{"formula": "InSbS", "sg": "C2/m", "xc": "M08-SO", "calculated bandgap energy [eV]": 2.85}
{"formula": "Cs3SO4F", "sg": "No. 215", "xc": "hybrid DFT (HSE06)", "calculated bandgap energy [eV]": 6.16}
{"formula": "TiRuPtCu", "sg": "No. 47", "case": "at p = 6 GPa", "xc": "OFR2", "calculated bandgap energy [eV]": 0.00}
{"formula": "CaCrRh2", "sg": "P4/mmm", "xc": "DFT (r2SCAN)", "calculated bandgap energy [eV]": 0.00}